DFT results

We ran r2SCAN on an H atom (of a hydroxyl; nearest O at 1.005 and 1.70 Å; its O has Ga at 1.94 Å (which has 4 O), Zn at 2.00 Å (4 O), In at 2.34 Å (5 O)) at an O vacancy holding two H (charge +2; as one H on metal and a hydroxyl; the missing O was bonded to 2 In and 1 Zn; nearest metals In at 2.1 Å, In at 2.1 Å, Zn at 2.6 Å, Zn at 3.6 Å and Zn at 3.6 Å) in reduced-density amorphous InGaZnO$_4$ (ρ = 5.53 g cm⁻³) (remark: such values missed their lab check, which had only other elements; a learned potential made the glass) and found that its quadrupole coupling C_Q of ²H is 0.182 MHz and its field-gradient asymmetry η is 0.02.
When an H atom (of a hydroxyl; nearest O at 1.010 and 1.50 Å; its O has Zn at 2.00 Å (which has 3 O), Zn at 2.02 Å (5 O), In at 2.16 Å (6 O)) at interstitial H (charge -1; as a hydroxyl; nearest metals Zn at 2.3 Å, Zn at 2.4 Å, In at 2.7 Å, Zn at 2.7 Å and Zn at 2.8 Å) in a-InZnO (In:Zn = 1:3) is calculated with r2SCAN (remark: such values missed their lab check, which had only other elements; a learned potential made the glass; it may ionize in a larger cell; metals trap two of the electrons, and in HSE06 such forms are almost never as stable as charge +1), the quadrupole coupling C_Q of ²H is 0.168 MHz and the field-gradient asymmetry η is 0.06.
We ran LAK on r2SCAN geometries on an H atom (of a hydroxyl; nearest O at 1.060 and 1.36 Å; its O has Zn at 1.94 Å (which has 4 O), Zn at 2.10 Å (5 O), In at 2.21 Å (5 O)) at interstitial H (charge -1; as a hydroxyl; nearest metals Zn at 2.1 Å, Zn at 2.3 Å, Ga at 2.3 Å, In at 2.7 Å and In at 3.0 Å) in non-crystalline In–Ga–Zn oxide with [In]:[Ga]:[Zn] = 2:1:1 (remark: such values missed their lab check, which had only other elements; a learned potential made the glass; it may ionize in a larger cell; metals trap two of the electrons, and in HSE06 such forms are almost never as stable as charge +1) and found that its quadrupole coupling C_Q of ²H is 0.088 MHz and its field-gradient asymmetry η is 0.18.
When an H atom (neighbours Ga at 1.56 Å (which has 3 O); nearest O at 2.71 and 2.74 Å) at an O vacancy holding one H (charge -1; as H on metal; the missing O was bonded to 1 Ga and 3 Zn; nearest metals Ga at 1.7 Å, Zn at 2.0 Å, Zn at 2.7 Å, Zn at 3.1 Å and Zn at 3.2 Å) in non-crystalline In–Ga–Zn oxide with [In]:[Ga]:[Zn] = 1:3:6 is calculated with LAK on r2SCAN geometries (remark: such values missed their lab check, which had only other elements; a learned potential made the glass; it may ionize in a larger cell; metals trap two of the electrons, and in HSE06 such forms are almost never as stable as charge +1), the quadrupole coupling C_Q of ²H is 0.075 MHz and the field-gradient asymmetry η is 0.07.
We ran LAK on r2SCAN geometries on an H atom (neighbours In at 1.84 Å (which has 4 O), In at 1.94 Å (4 O); nearest O at 2.47 and 2.66 Å) at an O vacancy holding two H (charge 0; as two H on metals; the missing O was bonded to 4 In; nearest metals In at 2.2 Å, In at 2.2 Å, In at 2.2 Å, In at 2.3 Å and In at 3.7 Å) in non-crystalline In–Ga–Zn oxide with [In]:[Ga]:[Zn] = 4:1:1 (remark: such values missed their lab check, which had only other elements; a learned potential made the glass; includes a lasting rearrangement of the glass) and found that its quadrupole coupling C_Q of ²H is 0.069 MHz and its field-gradient asymmetry η is 0.29.
When an H atom (neighbours In at 1.78 Å (which has 4 O); nearest O at 2.58 and 2.73 Å) at interstitial H (charge -1; as H on metal; nearest metals In at 1.8 Å, In at 2.6 Å, In at 3.2 Å, In at 3.4 Å and Ga at 3.4 Å) in non-crystalline In–Ga–Zn oxide with [In]:[Ga]:[Zn] = 1:2:1 is calculated with HSE06 on r2SCAN geometries (remark: such values missed their lab check, which had only other elements; a learned potential made the glass; usually not the lowest form at this charge), the quadrupole coupling C_Q of ²H is 0.049 MHz and the field-gradient asymmetry η is 0.10.
When an H atom (neighbours Ga at 1.61 Å (which has 3 O), Zn at 1.84 Å (4 O), Zn at 2.18 Å (4 O); nearest O at 2.39 and 2.49 Å) at an O vacancy holding one H (charge -1; as H on metal; the missing O was bonded to 1 Ga and 2 Zn; nearest metals Zn at 1.6 Å, Zn at 1.9 Å, Ga at 2.0 Å, Zn at 2.9 Å and Ga at 3.3 Å) in amorphous In-Ga-Zn oxide (In:Ga:Zn = 1:1:2) is calculated with r2SCAN (remark: such values missed their lab check, which had only other elements; a learned potential made the glass; it may ionize in a larger cell; metals trap two of the electrons, and in HSE06 such forms are almost never as stable as charge +1), the quadrupole coupling C_Q of ²H is 0.065 MHz and the field-gradient asymmetry η is 0.40.
We ran LAK on r2SCAN geometries on an H atom (of a hydroxyl; nearest O at 0.974 and 2.15 Å; its O has Ga at 1.92 Å (which has 4 O), Ga at 2.17 Å (4 O)) at interstitial H (charge -1; as a hydroxyl; nearest metals Ga at 2.3 Å, Zn at 2.4 Å, Ga at 2.5 Å, Ga at 2.6 Å and Ga at 2.7 Å) in a-GaZnO (Ga:Zn = 5:1) (remark: such values missed their lab check, which had only other elements; a learned potential made the glass; metals trap two of the electrons, and in HSE06 such forms are almost never as stable as charge +1; includes a lasting rearrangement of the glass) and found that its quadrupole coupling C_Q of ²H is 0.271 MHz and its field-gradient asymmetry η is 0.06.
When an H atom (neighbours Zn at 1.64 Å (which has 3 O), In at 2.09 Å (5 O), In at 2.31 Å (4 O); nearest O at 2.36 and 2.36 Å) at interstitial H (charge -1; as H on metal; nearest metals Zn at 1.6 Å, In at 2.1 Å, In at 2.3 Å, Zn at 2.6 Å and Zn at 3.1 Å) in a-InZnO (In:Zn = 1:1) is calculated with HSE06 on r2SCAN geometries (remark: such values missed their lab check, which had only other elements; a learned potential made the glass; usually not the lowest form at this charge; includes a lasting rearrangement of the glass), the quadrupole coupling C_Q of ²H is 0.048 MHz and the field-gradient asymmetry η is 0.66.
We ran HSE06 on r2SCAN geometries on an H atom (of a hydroxyl; nearest O at 0.971 and 2.37 Å; its O has Ga at 1.94 Å (which has 5 O), Ga at 2.00 Å (5 O)) at an O vacancy holding two H (charge +2; as one H on metal and a hydroxyl; the missing O was bonded to 1 In, 1 Ga and 2 Zn; nearest metals Ga at 1.7 Å, Zn at 2.1 Å, Zn at 2.3 Å, In at 2.8 Å and Ga at 3.5 Å) in non-crystalline In–Ga–Zn oxide with [In]:[Ga]:[Zn] = 1:3:2 (remark: such values missed their lab check, which had only other elements; a learned potential made the glass) and found that its quadrupole coupling C_Q of ²H is 0.286 MHz and its field-gradient asymmetry η is 0.10.
We ran LAK on r2SCAN geometries on an H atom (neighbours Ga at 1.71 Å (which has 3 O), Zn at 1.74 Å (3 O); nearest O at 2.79 and 2.91 Å) at an O vacancy holding one H (charge +1; as H on metal; the missing O was bonded to 1 Ga and 2 Zn; nearest metals Zn at 1.9 Å, Ga at 1.9 Å, Zn at 2.3 Å, Zn at 3.5 Å and In at 3.6 Å) in non-crystalline In–Ga–Zn oxide with [In]:[Ga]:[Zn] = 1:1:4 (remark: such values missed their lab check, which had only other elements; a learned potential made the glass) and found that its quadrupole coupling C_Q of ²H is 0.051 MHz and its field-gradient asymmetry η is 0.72.
When an H atom (of a hydroxyl; nearest O at 0.985 and 1.91 Å; its O has Zn at 2.12 Å (which has 4 O), In at 2.20 Å (5 O), In at 2.27 Å (4 O)) at interstitial H (charge -1; as a hydroxyl; nearest metals In at 2.5 Å, Zn at 2.7 Å, In at 2.7 Å, In at 2.8 Å and Zn at 3.1 Å) in non-crystalline In–Ga–Zn oxide with [In]:[Ga]:[Zn] = 3:1:1 is calculated with HSE06 on r2SCAN geometries (remark: such values missed their lab check, which had only other elements; a learned potential made the glass; it may ionize in a larger cell; metals trap two of the electrons, and in HSE06 such forms are almost never as stable as charge +1), the quadrupole coupling C_Q of ²H is 0.237 MHz and the field-gradient asymmetry η is 0.03.
When an H atom (neighbours Ga at 1.56 Å (which has 3 O), Ga at 2.08 Å (4 O); nearest O at 2.39 and 2.51 Å) at an O vacancy holding one H (charge +1; as H on metal; the missing O was bonded to 2 In and 2 Ga; nearest metals In at 2.2 Å, Ga at 2.4 Å, Ga at 2.4 Å, In at 2.8 Å and Ga at 3.4 Å) in amorphous In-Ga oxide (In:Ga = 1:1) is calculated with r2SCAN (remark: such values missed their lab check, which had only other elements; a learned potential made the glass), the quadrupole coupling C_Q of ²H is 0.076 MHz and the field-gradient asymmetry η is 0.20.
When an H atom (neighbours Zn at 1.63 Å (which has 3 O), Zn at 1.84 Å (4 O); nearest O at 2.54 and 2.68 Å) at interstitial H (charge -1; as H on metal; nearest metals Zn at 1.6 Å, Zn at 1.8 Å, Zn at 2.3 Å, Zn at 3.1 Å and In at 3.3 Å) in a-InZnO (In:Zn = 1:2) is calculated with LAK on r2SCAN geometries (remark: such values missed their lab check, which had only other elements; a learned potential made the glass; usually not the lowest form at this charge; includes a lasting rearrangement of the glass), the quadrupole coupling C_Q of ²H is 0.053 MHz and the field-gradient asymmetry η is 0.35.
We ran HSE06 on r2SCAN geometries on an H atom (of a hydroxyl; nearest O at 0.988 and 1.72 Å; its O has In at 2.11 Å (which has 5 O), In at 2.14 Å (6 O)) at interstitial H (charge +1; as a hydroxyl; nearest metals In at 2.4 Å, In at 2.6 Å, In at 2.8 Å, In at 2.9 Å and In at 3.4 Å) in non-crystalline In–Ga–Zn oxide with [In]:[Ga]:[Zn] = 3:1:2 (remark: such values missed their lab check, which had only other elements; a learned potential made the glass) and found that its quadrupole coupling C_Q of ²H is 0.225 MHz and its field-gradient asymmetry η is 0.08.
When an H atom (neighbours Ga at 1.53 Å (which has 4 O); nearest O at 2.50 and 2.63 Å) at an O vacancy holding one H (charge -1; as H on metal; the missing O was bonded to 1 In and 2 Ga; nearest metals Ga at 1.7 Å, In at 1.8 Å, Ga at 2.3 Å, Ga at 3.2 Å and Ga at 3.3 Å) in amorphous In-Ga-Zn oxide (In:Ga:Zn = 1:4:1) is calculated with HSE06 on r2SCAN geometries (remark: such values missed their lab check, which had only other elements; a learned potential made the glass; metals trap two of the electrons, and in HSE06 such forms are almost never as stable as charge +1), the quadrupole coupling C_Q of ²H is 0.087 MHz and the field-gradient asymmetry η is 0.02.
When an H atom (neighbours Ga at 1.58 Å (which has 3 O); nearest O at 2.52 and 2.66 Å) at an O vacancy holding one H (charge -1; as H on metal; the missing O was bonded to 1 In, 1 Ga and 2 Zn; nearest metals In at 1.4 Å, In at 2.1 Å, In at 2.1 Å, Zn at 3.0 Å and Ga at 3.4 Å) in amorphous In-Ga-Zn oxide (In:Ga:Zn = 4:2:3) is calculated with r2SCAN (remark: such values missed their lab check, which had only other elements; a learned potential made the glass; metals trap two of the electrons, and in HSE06 such forms are almost never as stable as charge +1), the quadrupole coupling C_Q of ²H is 0.066 MHz and the field-gradient asymmetry η is 0.05.
We ran r2SCAN on an H atom (neighbours In at 1.89 Å (which has 5 O), In at 1.98 Å (5 O), In at 2.00 Å (5 O); nearest O at 2.39 and 2.39 Å) at an O vacancy holding one H (charge +1; as H on metal; the missing O was bonded to 4 In; nearest metals In at 2.2 Å, In at 2.3 Å, In at 2.5 Å, In at 2.7 Å and Zn at 2.9 Å) in a-InZnO (In:Zn = 5:1) (remark: such values missed their lab check, which had only other elements; a learned potential made the glass) and found that its quadrupole coupling C_Q of ²H is -0.043 MHz and its field-gradient asymmetry η is 0.41.
We ran r2SCAN on an H atom (of a hydroxyl; nearest O at 1.019 and 1.52 Å; its O has Ga at 1.85 Å (which has 4 O), Ga at 1.97 Å (5 O)) at interstitial H (charge -1; as a hydroxyl; nearest metals Ga at 2.5 Å, Ga at 2.5 Å, Ga at 2.7 Å, Ga at 3.0 Å and Ga at 3.1 Å) in amorphous In-Ga oxide (In:Ga = 1:5) (remark: such values missed their lab check, which had only other elements; a learned potential made the glass; metals trap two of the electrons, and in HSE06 such forms are almost never as stable as charge +1; includes a lasting rearrangement of the glass) and found that its quadrupole coupling C_Q of ²H is 0.153 MHz and its field-gradient asymmetry η is 0.16.
When an H atom (neighbours Ga at 1.60 Å (which has 3 O), In at 1.92 Å (5 O); nearest O at 2.43 and 2.50 Å) at an O vacancy holding one H (charge +1; as H on metal; the missing O was bonded to 2 In, 1 Ga and 1 Zn; nearest metals Ga at 1.8 Å, In at 2.1 Å, Zn at 2.5 Å, In at 2.5 Å and In at 3.6 Å) in non-crystalline In–Ga–Zn oxide with [In]:[Ga]:[Zn] = 2:3:1 is calculated with LAK on r2SCAN geometries (remark: such values missed their lab check, which had only other elements; a learned potential made the glass), the quadrupole coupling C_Q of ²H is 0.103 MHz and the field-gradient asymmetry η is 0.09.
When an H atom (of a hydroxyl; nearest O at 0.978 and 2.04 Å; its O has Ga at 1.87 Å (which has 4 O), In at 2.21 Å (5 O)) at interstitial H (charge -1; as a hydroxyl; nearest metals Ga at 2.5 Å, In at 2.7 Å, Ga at 3.2 Å, In at 3.2 Å and Ga at 3.5 Å) in non-crystalline In–Ga–Zn oxide with [In]:[Ga]:[Zn] = 2:2:1 is calculated with r2SCAN (remark: such values missed their lab check, which had only other elements; a learned potential made the glass; it may ionize in a larger cell; metals trap two of the electrons, and in HSE06 such forms are almost never as stable as charge +1; includes a lasting rearrangement of the glass), the quadrupole coupling C_Q of ²H is 0.260 MHz and the field-gradient asymmetry η is 0.05.
We ran r2SCAN on an H atom (neighbours Ga at 1.59 Å (which has 3 O), Zn at 1.94 Å (4 O); nearest O at 2.63 and 2.74 Å; H at 2.24 Å) at an O vacancy holding two H (charge 0; as two H on metals; the missing O was bonded to 2 In, 1 Ga and 1 Zn; nearest metals Zn at 1.9 Å, Ga at 2.1 Å, In at 2.5 Å, In at 3.1 Å and In at 3.6 Å) in non-crystalline In–Ga–Zn oxide with [In]:[Ga]:[Zn] = 3:2:1 (remark: such values missed their lab check, which had only other elements; a learned potential made the glass) and found that its quadrupole coupling C_Q of ²H is 0.078 MHz and its field-gradient asymmetry η is 0.12.
We ran r2SCAN on an H atom (neighbours Ga at 1.66 Å (which has 3 O), Zn at 1.71 Å (3 O); nearest O at 2.68 and 2.71 Å) at an O vacancy holding two H (charge 0; as two H on metals; the missing O was bonded to 2 Ga and 1 Zn; nearest metals Ga at 1.7 Å, Zn at 1.9 Å, Ga at 2.9 Å, Zn at 3.4 Å and Zn at 3.6 Å) in a-GaZnO (Ga:Zn = 1:5) (remark: such values missed their lab check, which had only other elements; a learned potential made the glass; includes a lasting rearrangement of the glass) and found that its quadrupole coupling C_Q of ²H is 0.058 MHz and its field-gradient asymmetry η is 0.61.
We ran LAK on r2SCAN geometries on an H atom (of a hydroxyl; nearest O at 0.986 and 1.91 Å; its O has In at 2.23 Å (which has 6 O), In at 2.28 Å (6 O), In at 2.29 Å (6 O)) at interstitial H (charge +1; as a hydroxyl; nearest metals In at 2.9 Å, In at 2.9 Å, In at 2.9 Å, In at 3.1 Å and In at 3.1 Å) in amorphous In$_2$O$_3$ (remark: such values missed their lab check, which had only other elements; a learned potential made the glass) and found that its quadrupole coupling C_Q of ²H is 0.232 MHz and its field-gradient asymmetry η is 0.02.